Computed values

With LAK, we obtain for Zr3NiIrPdAl3 [P-6] an electronic DOS in a window of about ±0.4 eV centered on the Fermi energy of 0.413 states/eV per atom and a mixing enthalpy with respect to P6̄2m Zr₃Ir₂PdAl₃ and P6̄2m Zr₃Ni₂PdAl₃ of -7.529 meV atom⁻¹. Calculations on a (110)-oriented W₃GeSi₅ surface [I4mm] (9.1 Å film) with r2SCAN meta-GGA yield an average distance from each atom to its closest neighbor of 2.515 Å, a film thickness measured between the outermost atomic centers of 7.361 Å and a minimum distance between any two atoms of 2.447 Å. With r2SCAN meta-GGA, we obtain for the point defect Ag_Mo in TiV₂Mo [F4̄3m] (12.5% Ag) a lattice parameter along the a axis of 6.163 Å, a mean distance between the dopant and its 8 nearest neighbours of 2.749 Å and an atomic volume change ΔΩ/Ω0 of 0.512 %. Calculations on diamond cubic Sn with rev-vdW-DF2 yield an electronic DOS in a window of about ±0.4 eV centered on the Fermi energy of 0.114 states/eV per atom. With HSE06 hybrid DFT, we obtain for EuPdP [P6₃/mmc] a maximum site-projected spin moment of 6.621 μB. With TM, we obtain for a (001)-oriented NbPtGe surface [Pnma] (15.0 Å film) a work function φ of 4.50 eV. Calculations on a neutral Hg-on-S antisite (next to 1 Cd and 3 Hg) in CdHg2S3 [Cm] (30-atom cell, from the pure elements) with r2SCAN meta-GGA (remark: doubtful: it includes the strain energy of another functional's geometry) yield an E_f of 2.89 eV. With r2SCAN meta-GGA, we obtain for the point defect V_Mg⁰ (20-fold site) in Mg₃Ag₂Al₇ [R3̄m] (48-atom cell, from the pure elements) (remark: doubtful) an E_f of 0.93 eV.